Calculated properties

When the oxygen interstitial (O_i) in gallium nitride (charge -1, spin 1/2, about Cs symmetry, nucleus: Ga with 4 N at 1.94 to 2.01 Å and 1 O at 2.11 Å, 1.94 Å from the atom with the most spin, mean of 2 alike) is calculated with HSE06 hybrid DFT (remark: this charge is never the stable one; the isotropic part lacks core polarization), the isotropic hf interaction constant a of ⁶⁹Ga is -57.9 MHz and the axial hyperfine coupling constant b of ⁶⁹Ga (with A∥ = a + 2b) is 2.38 MHz.